Simulation summary

When LaCa2 in #63 is calculated with r²SCAN, the Drude plasma frequency is 2.10 eV, the root-mean-square Fermi velocity is 3.02 ×10⁵ m/s, the resistivity–mean free path product (ρλ) is 36.0 ×10⁻¹⁶ Ω m², the minimum unscreened plasma frequency is 1.46 eV, the ħω_p (max) is 2.55 eV and the product of bulk resistivity and mean free path (ρ0λ) along the optimal axis is 25.2 ×10⁻¹⁶ Ω m².

We ran r²SCAN on WTaC in #156 (remark: metallic, and in good metals electrons carry most of the heat) and found that its Pugh ratio (K/G) is 1.74, its speed of longitudinal sound waves is 5.77 km s⁻¹, its transverse speed of sound is 3.29 km s⁻¹, its average speed of sound is 3.66 km s⁻¹, its θ_Debye is 462 K and its theoretical minimum κL is 1.2 W/mK.